First-principles data

LDA run on TaBiS4 (#12) finished: volume = 21.8 Å³/atom
HISS run on Rh2SrS6 (#162) finished: density of states within about 0.2 eV of the Fermi level = 0.360 states/eV per atom
PBEsol run on CoRbO2 (#194) finished: hole mass (harmonic mean over directions) = 5.410 m_e, shear modulus (Hill average) = 80.43 GPa, Young's modulus (Hill average) = 202.4 GPa, elastic constant C11 = 283.4 GPa, elastic constant C12 = 92.21 GPa, elastic constant C13 = 65.93 GPa
mBEEF run on Pt3Sc2Ca (#123) (remark: doubtful: it includes the strain energy of another functional's geometry) finished: formation energy = -1.21 eV/atom